Simulation summary

Formula, Space group, Case, Method, Remark, Result
gas-phase reaction TiF3 → TiF2 + F, -, -, optB88-vdW//PBE0-D3(BJ), -, reaction enthalpy at 298 K 646.0 kJ mol⁻¹
cubic RhAl (rhodium aluminide), Pm-3m, B at a vacancy trap on the Rh sublattice, PBEsol on rescaled r²SCAN geometries, not checked against measurements, log10 of the vacancy-to-host-atom ratio at which half of the boron is trapped at 100 °C -21.5; log10 of the vacancy-to-host-atom ratio at which half of the boron is trapped at 400 °C -12.4; log10 of the vacancy-to-host-atom ratio at which half of the boron is trapped at 800 °C -8.2